| compound | space group | experiment | method | remark | ω$_{max}$(Γ) [1/cm] |
|---|---|---|---|---|---|
| Sn | P63/mmc | Sn (β-Sn, I41/amd): highest zone-centre phonon 126.6 cm⁻¹ (Γ5 mode, zero-pressure value of fit to pressure data, Raman spectroscopy) | PET-OMAD-S (machine-learned potential) | without LO-TO splitting | 182 |